First-principles data

monoclinic Al2 Cu2 S3 Te1 (space group C2), N_Te defect by r2SCAN with HSE06 band edges (remark: further charges may be stable) -> ZPL energy for electron capture by the 0 charge state 1.85 eV, reorganisation energy λ for electron capture by a centre of charge 0 0.16 eV, average phonon energy ⟨ħω⟩ for electron trapping at a defect of charge 0 53 meV, lower bound on the electron–phonon coupling strength (Huang–Rhys S) for electron capture at defect charge 0 2.9, classical ΔE_b for nonradiative electron capture at charge 0 4.58 eV, emission peak energy for radiative electron capture in charge state 0 1.69 eV
rhombohedral Cd1 Mg1 Te2 (space group R3m), Cd_Te defect, site 3a at 0 0 0.88 by r2SCAN+rVV10 with HSE06 band edges -> ZPL energy for electron capture by the +1 charge state 1.19 eV, reorganisation energy λ for electron capture by a centre of charge +1 0.78 eV, average phonon energy ⟨ħω⟩ for electron trapping at a defect of charge +1 9 meV, lower bound on the electron–phonon coupling strength (Huang–Rhys S) for electron capture at defect charge +1 89.0, classical ΔE_b for nonradiative electron capture at charge +1 0.05 eV